First-principles data

| Compound | Theory | Remark | Result |
|---|---|---|---|
| Fd-3m HfMo2(110) on Pbca HfO2(010) | r²SCAN+rVV10 | - | shortest interatomic distance across the interface 2.08 Å |
| tetragonal CuGaSe$_{2}$(110) grown on tetragonal Ga$_{2}$AsP(112) [zincblende (110)], coincidence cell 2 | r²SCAN+rVV10 with dielectric-dependent hybrid r²SCAN band edges | not checked against measurements | VBM of CuGaSe$_{2}$ relative to Ga$_{2}$AsP 0.00 eV; CBM of CuGaSe$_{2}$ relative to Ga$_{2}$AsP -0.53 eV |